DFT results

La2PdAl6, (10-10) film, about 10 Å thick (on the ordered crystal's own axes), with In for the outermost Al by GGA-PBEsol => density of states within about 0.2 eV of the Fermi level 0.488 states/eV per atom
MgLa3Al2 (space group P4/mmm), (110) surface, 7.9 Å film by GGA-PBEsol => density of states within about 0.2 eV of the Fermi level 1.086 states/eV per atom
Ta₅VMo₄ (space group P4/mmm) by HSE06 => density of states within about 0.2 eV of the Fermi level 0.764 states/eV per atom
Mg₂Sc₂Zr, film, in (001) orientation,, about 11 Å thick (on the ordered crystal's own axes), with Ag for the outermost Mg by HSE06 => density of states within about 0.2 eV of the Fermi level 0.728 states/eV per atom
SrCuZn₂Ga (100) (space group Imm2), 8.5 Å film by HSE06 => density of states within about 0.2 eV of the Fermi level 0.452 states/eV per atom
Pt₃AuZn₄ (110) (space group P4/mmm), 10.1 Å film by HISS (remark: doubtful) => density of states within about 0.2 eV of the Fermi level 0.289 states/eV per atom
PtAgCu₂ (space group I4/mmm) by r²SCAN => density of states within about 0.2 eV of the Fermi level 0.255 states/eV per atom, mean Fermi velocity 9.435 10⁵ m/s
RhPdZnGa (110) (space group P4mm), 8.6 Å film by GGA-PBEsol => density of states within about 0.2 eV of the Fermi level 0.356 states/eV per atom
CrMn₂Ga (110) (space group P4/mmm), 8.0 Å film by vdW-DF2 (remark: doubtful) => density of states within about 0.2 eV of the Fermi level 1.188 states/eV per atom, spin polarisation near the Fermi level -2.62 %, largest spin moment on one atom 3.456 μB
Ba₂CuN₂ (100) (space group I4/mmm), 4.0 Å film by HSE06 => density of states within about 0.2 eV of the Fermi level 0.274 states/eV per atom
La₂NiGaSi₂ (100) (space group Imm2), 8.3 Å film by GGA-PBEsol => density of states within about 0.2 eV of the Fermi level 0.720 states/eV per atom
MgY₂Rh₃ (101̄0) (space group P3̄m1), 8.1 Å film by HSE06 => density of states within about 0.2 eV of the Fermi level 0.326 states/eV per atom
YCuBC (space group P4/nmm), (100) surface, 3.5 Å film by r²SCAN (remark: doubtful) => density of states within about 0.2 eV of the Fermi level 0.386 states/eV per atom
CaLaPd4Ga2 (space group P-6m2), (11-20) surface, 4.4 Å film by HSE06 => density of states within about 0.2 eV of the Fermi level 0.476 states/eV per atom
BaPdInSn₂ (100) (space group I4mm), 9.7 Å film by r²SCAN => density of states within about 0.2 eV of the Fermi level 0.547 states/eV per atom
LaRhGe₂ (001) (space group Cmcm), 8.7 Å film by HISS => density of states within about 0.2 eV of the Fermi level 0.419 states/eV per atom
Mg₂YCu₂Ge₂ (space group R3̄m) by GGA-PBEsol => density of states within about 0.2 eV of the Fermi level 0.219 states/eV per atom, shear modulus (Hill average) 56.66 GPa, Young's modulus (Hill average) 137.0 GPa, elastic constant C11 186.3 GPa, elastic constant C12 58.24 GPa, elastic constant C13 34.61 GPa
Ba₂GaAsP (100) (space group Pmmn), 4.3 Å film by r²SCAN => density of states within about 0.2 eV of the Fermi level 0.890 states/eV per atom
BaRh₂In (101̄0) (space group P6₃/mmc), 8.0 Å film by HISS => density of states within about 0.2 eV of the Fermi level 0.448 states/eV per atom
HfPdNiAl (space group P6₃mc) by HSE06 => density of states within about 0.2 eV of the Fermi level 0.453 states/eV per atom
GaBi₂ (100) (space group I4/mmm), 9.3 Å film by GGA-PBEsol => density of states within about 0.2 eV of the Fermi level 0.539 states/eV per atom
RhCu₅ (100) (space group Cmmm), 7.3 Å film by vdW-DF-C09 (remark: doubtful) => density of states within about 0.2 eV of the Fermi level 0.585 states/eV per atom
SrRh2Zn, (11-20) film, about 11 Å thick (on the ordered crystal's own axes), with Ru for the outermost Rh by GGA-PBEsol => density of states within about 0.2 eV of the Fermi level 1.125 states/eV per atom
Y3ScIn4 (space group P4/mmm), (110) surface, 5.1 Å film by HSE12s => density of states within about 0.2 eV of the Fermi level 0.975 states/eV per atom